Crystal & Case & Theory & Remark & lg(r$_{net}$ / s⁻¹) per site, competing pathways excluded, T = 250 °C & lg(r$_{net}$ / s⁻¹) per site, competing pathways excluded, T = 400 °C & lg(r$_{net}$ / s⁻¹) per site, competing pathways excluded, T = 550 °C \\
\hline
non-crystalline SiO$_{2}$ with 4.1 surface OH groups per square nanometer & reaction [CH3O3S]* + MoCl5 → Cl* + [CH3O3S]MoCl4 at a full inhibitor layer of methanesulfonic acid (bound by MeSO3H + OH* → CH3SO3* + H2O; 3.4 per nm²), less one molecule per cell,, surface cell area 1.45 nm², p = 10 Pa & transition-state theory on HSE06-D3(BJ)//r2SCAN+rVV10 & not checked against measurements; a higher saddle may lie on the way; from a constrained structure, not a true saddle; one patch of a glass that a learned potential made; the slab has a lower form; with estimated vibrations & -6.0 & -4.9 & -4.2 \\